We ran transition-state theory on HSE06-D3(BJ)//r2SCAN+rVV10 on the reaction N-H* + N-Ta(NMe2)4* → (N)2Ta(NMe2)3* + HNMe2 (later ligand exchange; following N-H* + Ta(NMe2)5 → N-Ta(NMe2)4* + HNMe2; the grafted Ta is bonded to one NH of the surface) on β-Si3N4(0001) with 6.0 NH2 and 6.0 NH per nm² (1.50 nm² cell) (remark: r2SCAN+rVV10 missed its lab check on barriers; may be largely strain) and found that its log_10 of the elementary rate constant k in s⁻¹ for passage over the barrier at T = 100 °C is -7.1, its log_10 of the elementary rate constant k in s⁻¹ for passage over the barrier at T = 200 °C is -2.9, its log_10 of the elementary rate constant k in s⁻¹ for passage over the barrier at T = 300 °C is -0.2 and its log_10 of the elementary rate constant k in s⁻¹ for passage over the barrier at T = 400 °C is 1.8.
We ran transition-state theory on r2SCAN+rVV10 on the reaction SiH2Cl* → SiH2* + Cl* (decomposition of an adsorbed fragment; the group's Cl moves to a surface Si atom that is three or more bonds from its site, and its Si atom bonds to a surface Si atom that is two bonds from its site) at the two atoms of one dimer (Ge-SiH2Cl and Ge-Cl) on clean Si(001)-(2×1) apart from the reaction site (in-plane supercell area 2.36 nm²) (remark: this method missed its lab check on barriers; a state with two lone dangling bonds may have a lower, spin-polarized form; the reference surface relaxed to a lower form) and found that its log10 of the rate coefficient for crossing the barrier, in s⁻¹, at 400 °C is 7.8 and its log10 of the rate coefficient for crossing the barrier, in s⁻¹, at 600 °C is 8.7.